Simulation summary

[SevenNet-l3i5 (machine-learned potential)] orthorhombic Li3Ta2NbO9 in Cmmm: volume = 12.5 Å3/atom
[PBEsol] tetragonal Sn2GeSi5 in P-42m, +1.5% axial strain in the [110] direction: volume = 23.8 Å3/atom
[BEEF-vdW] Ca2PtBi3 in R32 (remark: doubtful: this method may have relaxed the cell to another structure than the given one): volume = 32.5 Å3/atom
[r2SCAN] rhombohedral K3RbSeTe in R3m: volume = 43.1 Å3/atom
[PET-OMat-S (machine-learned potential)] In2Ga2NAs3 in P3m1: volume = 23.6 Å3/atom
[PBEsol] rhombohedral Mo4S7Te in R3m: volume = 18.5 Å3/atom
[PBEsol] trigonal AgCaScF6 in P3: volume = 11.6 Å3/atom
[HSE06] cubic NaYOsH6 in F-43m: volume = 9.6 Å3/atom
[MACE-MPA-0 (machine-learned potential)] cubic perovskite CsYbCl3 in Pm-3m: volume = 32.2 Å3/atom
[r2SCAN] tetragonal Pd3Au in I4/mmm, (100)-plane biaxial strain: -0.75%: volume = 15.5 Å3/atom
[r2SCAN] YGaF6 in Fm-3m, +2% biaxial strain in the (001) plane: volume = 17.3 Å3/atom
[r2SCAN+rVV10] orthorhombic In3AlSbAs3 in Amm2: volume = 28.3 Å3/atom
[HSE06] monoclinic LaHS2 in P2_1/m: volume = 22.4 Å3/atom
[r2SCAN+D3(BJ)] SrAl2 in P4/nmm: volume = 25.7 Å3/atom
[SevenNet-0 (machine-learned potential)] Hg3SSeTe in Cm: volume = 31.5 Å3/atom
[r2SCAN] Mg5S4Se in R3m: volume = 23.4 Å3/atom